crystal  symmetry  case  functional  remark  result
indium gallium zinc oxide  P2/m  oxygen-site vacancy complexed with a gallium-on-zinc antisite (V_O–Ga_Zn), with its cations ordered, on the O site with 3 In + 1 Zn neighbours at a mean 2.12 Å, net spin 0 μB at charge +3 and 1 μB at charge +2  DFT (r2SCAN)  one charge is never the lowest (negative U); the pair isn't bound at some charges; such energies were too low in their lab check  E_abs for electron photoemission to the conduction band from q = +2 (vertical) 1.24 eV; Eem^vert (h⁺ capture, initial q = +2) 0.55 eV
α-quartz silicon dioxide  -  native oxygen interstitial complexed with hydrogen at an interstitial site (O_i–H_i), net spin 1 μB at charge 0 and 0 μB at charge -1, in a metastable form at charge -1  DFT (r2SCAN)  such energies were too low in their lab check  photon energy of vertical emission on electron capture at charge 0, if radiative 2.29 eV; E_abs for electron photoemission to the conduction band from q = -1 (vertical) 5.90 eV; Eem^vert (h⁺ capture, initial q = -1) 0.71 eV; vertical excitation energy from the VBM to the defect level, initial charge state 0 4.32 eV